## indium mononitride, Ce_{In} center
hybrid DFT (HSE06) results
closest cerium–nitrogen distance, charge state +1: 2.20 Å
cerium displacement from the lattice site in the +1 charge state: 0.06 Å